DFT results

ε-Bi2O3 (Pccn), -3.6% biaxial strain in the (001) plane, other dimensions held; r²SCAN; effective mass of electrons: 0.51 m_0
Rb2AuBi (Cmcm); r²SCAN; effective mass of electrons: 0.23 m_0
InGa6Sb7 (R3, rhombohedral); HISS; effective mass of electrons: 0.04 m_0
zinc metastannate (R-3c, rhombohedral); HSE; effective mass of electrons: 0.23 m_0
In2AlGaSe6 (P1, triclinic); GGA-PBEsol; effective mass of electrons: 0.13 m_0
C4H8N2O4 (C2/m), +1.2% shear strain between [100] and [010]; HSE06+D3 (remark: doubtful); effective mass of electrons: 1.70 m_0
CsRbHgTe (P4222, tetragonal); TM (remark: doubtful); effective mass of electrons: 0.35 m_0
zirconium germanate (I41/a, tetragonal), +2.25% shear deformation between [100] and [001]; HSE (remark: doubtful); effective mass of electrons: 0.99 m_0
Ga2S3 (I41md), +1% uniaxial strain along [001]; GGA-PBEsol; effective mass of electrons: 0.27 m_0
ordered Zr0.75Ti0.25O2 (I-42m, tetragonal), (001) in-plane biaxial strain of +0.8%; HLE17; effective mass of electrons: 3.28 m_0
Cs2InH5 (P4/mmm, tetragonal); GGA-PBEsol; effective mass of electrons: 0.39 m_0
Y2ScAlO6 (R-3, rhombohedral); TPSS; effective mass of electrons: 0.84 m_0
MgIn2HfN4 (P2/m); LAK; effective mass of electrons: 0.35 m_0
BaB2O3F2 (P31m); DFT-LDA (remark: doubtful); effective mass of electrons: 0.50 m_0
BaScSnF (P4/nmm, tetragonal); GLLB-SC; effective mass of electrons: 1.17 m_0
PbHg4SeTe4 (Imm2, orthorhombic), constrained to the CdHg4SeTe4 lattice; GGA-PBEsol (remark: doubtful); effective mass of electrons: 0.17 m_0